Calculations on Pd$_{3}$Be$_{2}$P [P4/mmm] with DFT-PBEsol yield a density of 7.58 g/cm³ and a states at Fermi level of 0.26 per eV per atom.

Calculations on Mg$_{5}$InSb$_{4}$ [P$\bar{3}$m1] with DFT-r2SCAN yield a density of 4.44 g/cm³, an energy above competing phases of 70 meV/atom, a cohesive energy of 2.50 eV/atom and a states at Fermi level of 0.22 per eV per atom.

With r2SCAN+U, we obtain for GaCrMo$_{2}$O$_{8}$ [Immm] a density of 5.78 g/cm³.

With r2SCAN+rVV10, we obtain for RaHfTe$_{3}$ [Pnma] a density of 7.55 g/cm³, an energy above competing phases of -7 meV/atom and a cohesive energy of 4.56 eV/atom.

Calculations on Sc$_{5}$Ni$_{3}$ [P6$_{3}$/mcm] with DFT-PBEsol yield a density of 4.80 g/cm³, an energy above competing phases of 45 meV/atom and a states at Fermi level of 0.95 per eV per atom.

Calculations on VFeB$_{6}$ [Pmmn] with DFT-r2SCAN yield a density of 4.76 g/cm³, an energy above competing phases of 69 meV/atom, a cohesive energy of 6.10 eV/atom and a states at Fermi level of 0.24 per eV per atom.

With DFT-r2SCAN, we obtain for RbSr$_{2}$GdSn$_{12}$O$_{16}$ [P1] a density of 5.70 g/cm³, an energy above competing phases of 95 meV/atom and a cohesive energy of 4.68 eV/atom.

Calculations on Ba$_{6}$Ge$_{3}$B$_{4}$N$_{4}$ [Pm] with r2SCAN+rVV10 yield a density of 4.64 g/cm³, an energy above competing phases of 74 meV/atom, a cohesive energy of 5.05 eV/atom and a states at Fermi level of 0.02 per eV per atom.

Calculations on Y$_{12}$Bi$_{3}$RhSe$_{8}$ [C2/m] with DFT-r2SCAN yield a density of 6.47 g/cm³, an energy above competing phases of 16 meV/atom, a cohesive energy of 5.11 eV/atom and a states at Fermi level of 0.32 per eV per atom.

With DFT-r2SCAN, we obtain for Mn3B [P42/n] a density of 7.10 g/cm³, an energy above competing phases of 69 meV/atom, a cohesive energy of 4.13 eV/atom and a states at Fermi level of 0.58 per eV per atom.

Calculations on Zr$_{2}$N$_{2}$Po [C2/c] with DFT-r2SCAN yield a density of 7.18 g/cm³ and a cohesive energy of 6.16 eV/atom.

Calculations on BiNbO4 [Cmc21] with DFT-r2SCAN yield a density of 7.28 g/cm³, an energy above competing phases of 25 meV/atom and a cohesive energy of 5.63 eV/atom. In experiments on BiNbO4 (phase not stated), the density is 7.297 g/cm³ (from XRD lattice parameters).

With DFT-r2SCAN, we obtain for Ba$_{3}$Sr$_{4}$Ge$_{13}$ [P2$_{1}$/m] a density of 5.23 g/cm³, a cohesive energy of 3.75 eV/atom and a states at Fermi level of 0.165 per eV per atom.

Calculations on Li$_{6}$Ba$_{2}$SrTe$_{6}$ [R$\bar{3}$] with r2SCAN+rVV10 yield a density of 4.29 g/cm³, an energy above competing phases of 17 meV/atom and a cohesive energy of 3.60 eV/atom.

With DFT-r2SCAN, we obtain for Na$_{2}$ZnGeO$_{4}$ [I$\bar{4}$] a density of 3.96 g/cm³, an energy above competing phases of 8 meV/atom and a cohesive energy of 4.24 eV/atom.

With r2SCAN+U, we obtain for Ca$_{7}$BeMn$_{8}$Te$_{8}$O$_{48}$ [P1] a density of 4.69 g/cm³ and an energy above competing phases of 22 meV/atom.

With DFT-r2SCAN, we obtain for BaPt$_{3}$O$_{6}$ [Cmmm] a density of 10.52 g/cm³, an energy above competing phases of 117 meV/atom and a cohesive energy of 4.68 eV/atom.

With DFT-r2SCAN, we obtain for samarium oxycarbonate [Pbcn] a density of 6.23 g/cm³ and an energy above competing phases of 41 meV/atom.

Calculations on Sr$_{23}$SiO$_{24}$ [Cm] with DFT-r2SCAN yield a density of 4.87 g/cm³ and an energy above competing phases of 82 meV/atom.

Calculations on BiSbO3 [Pna21] with DFT-r2SCAN yield a density of 7.09 g/cm³, an energy above competing phases of 16 meV/atom and a cohesive energy of 4.03 eV/atom.

With DFT-r2SCAN, we obtain for TaVB$_{2}$ [Pmc2$_{1}$] a density of 10.33 g/cm³, an energy above competing phases of 35 meV/atom, a cohesive energy of 7.12 eV/atom and a states at Fermi level of 0.22 per eV per atom.

Calculations on lanthanum dioxymonocyanamide [P$\bar{3}$m1] with r2SCAN+rVV10 yield a density of 5.04 g/cm³, an energy above competing phases of -50 meV/atom and a cohesive energy of 6.85 eV/atom.

Calculations on sulvanite-type copper tantalum selenide with DFT-r2SCAN yield a density of 6.30 g/cm³, an energy above competing phases of -91 meV/atom and a cohesive energy of 4.31 eV/atom.

With r2SCAN+D4, we obtain for Y$_{4}$Th$_{3}$Te$_{12}$ [Cm] a density of 6.03 g/cm³.

With DFT-r2SCAN, we obtain for Ba$_{4}$GeSe$_{2}$ [I$\bar{4}$2d] a density of 5.13 g/cm³, an energy above competing phases of 51 meV/atom and a cohesive energy of 4.03 eV/atom.

With DFT-r2SCAN, we obtain for NiHg$_{2}$ [I4/mmm] a density of 14.34 g/cm³, a cohesive energy of 1.61 eV/atom and a states at Fermi level of 0.507 per eV per atom.

Calculations on RbFe6Co14Ga10 [P-4m2] with DFT-r2SCAN yield a density of 7.66 g/cm³, an energy above competing phases of 52 meV/atom, a cohesive energy of 4.17 eV/atom and a states at Fermi level of 0.33 per eV per atom.

With DFT-r2SCAN, we obtain for Cs3TiS3 [Cmce] a density of 3.64 g/cm³, an energy above competing phases of -6 meV/atom and a cohesive energy of 3.75 eV/atom.

Calculations on RbCuO$_{2}$ [Cmcm] with DFT-r2SCAN yield a density of 3.87 g/cm³, an energy above competing phases of -78 meV/atom and a cohesive energy of 3.72 eV/atom.

With DFT-r2SCAN, we obtain for Ti$_{5}$Cu$_{4}$ [I4/mmm] a density of 6.30 g/cm³, an energy above competing phases of 31 meV/atom, a cohesive energy of 4.44 eV/atom and a states at Fermi level of 0.88 per eV per atom.

With DFT-r2SCAN, we obtain for MnIrSi [Pnma] a density of 10.71 g/cm³, an energy above competing phases of -122 meV/atom, a cohesive energy of 5.72 eV/atom and a states at Fermi level of 0.05 per eV per atom.

With optB86b-vdW, we obtain for NbTe$_{2}$I$_{2}$ [C2/m] a density of 6.14 g/cm³ and an energy above competing phases of 28 meV/atom.